When C on a lattice site next to N on a lattice site in c-silicon (in the q = -1 charge state) is calculated with DFT-r2SCAN (remark: such values missed their lab check; one k-point can split like atoms by about 0.3 eV; the frozen core may make Si's shifts 10 to 20% too large), the initial-state Si 2p binding-energy shift from the perfect crystal (mean over 3 atoms 2.7 Å from the defect's centre) is 0.58 eV, the initial-state Si 2p binding-energy shift from the perfect crystal (mean over 3 atoms 2.8 Å from the defect's centre) is -0.14 eV, the initial-state Si 2p binding-energy shift from the perfect crystal (mean over 2 atoms 3.8 Å from the defect's centre) is -0.13 eV, the initial-state Si 2p binding-energy shift from the perfect crystal (mean over 3 atoms 4.8 Å from the defect's centre) is -0.33 eV, the initial-state Si 2p binding-energy shift from the perfect crystal (mean over 3 atoms 4.9 Å from the defect's centre) is -0.49 eV and the initial-state Si 2p binding-energy shift from the perfect crystal (mean over 2 atoms 5.6 Å from the defect's centre) is -0.35 eV.